Computed values

Ti4ZrN in C2/c | r2SCAN+rVV10 | work of adhesion to Zn(0001) by r2SCAN+rVV10 2.95 J/m²